Simulation summary

Ta substituting for Al at the Σ3 (111)[1-10] symmetric tilt grain boundary in CsCl-type NiAl, most stable site, one solute atom per 0.57 nm² / DFT (r2SCAN) / shortest Ta-Ni distance from the solute 2.60 Å / shortest Ta-Al distance from the solute 2.97 Å / net Bader charge of the Ta solute 1.24 e / V_Vor(Ta solute) 14.2 Å^3